{"compound": "ordered W0.75Mo0.25O3", "space_group": "I4mm, #107", "method": "r²SCAN", "theoretical electronic band gap [eV]": 0.68}
{"compound": "Mg6 S8 Ti1", "space_group": "Fm-3m, #225", "method": "GGA-PBEsol", "average electron effective mass [m_0]": 1.10}